Calculated properties

MnCrFe₂ (Immm) was studied in PBEsol+DMFT, where its largest paramagnetic-state d-shell local moment at long times equals 2.578 μ_B and its max. instantaneous d moment equals 3.019 μ_B.